{"formula": "TiTe", "sg": "P63/mmc", "xc": "r²SCAN+rVV10", "density [g/cm³]": 6.38, "energy above competing phases [meV/atom]": 50, "cohesive energy [eV/atom]": 4.46, "states at Fermi level [per eV per atom]": 0.43}
{"formula": "La6PoO12", "sg": "R-3", "xc": "r²SCAN", "formation energy [eV per atom]": -3.2}
{"formula": "LiUCo2B8", "sg": "Pmc21", "xc": "r²SCAN", "net magnetic moment [μB per atom]": 0.2}
{"formula": "Pb2In2S5(20-1) surface", "sg": "C2/m", "xc": "r²SCAN", "surface energy [J/m²]": 0.2}
{"formula": "Y2Cu3Zn8Al6", "sg": "R-3m", "xc": "GGA-PBEsol", "shear modulus [GPa]": 68, "Young's modulus [GPa]": 168}
{"formula": "InTiNb2O6(0001) surface", "sg": "P63/mcm", "xc": "r²SCAN", "surface energy [J/m²]": 0.3}
{"formula": "ThCoSi(10-12) surface", "sg": "P63/mmc", "xc": "r²SCAN", "surface energy [J/m²]": 1.4}
{"formula": "SmNiC2", "sg": "Amm2", "xc": "GGA-PBEsol", "phonon-limited resistivity at 300 K along the best direction [μΩ cm]": 40.05, "ratio of the highest to the lowest resistivity by direction": 2.56, "phonon-limited resistivity at 77 K by Ziman's formula [μΩ cm]": 7.21, "rise of the phonon-limited resistivity with temperature at 300 K [% per K]": 0.424, "Drude lifetime of the electrons at 300 K [fs]": 7.6, "plasma energy in PBEsol [eV]": 3.10}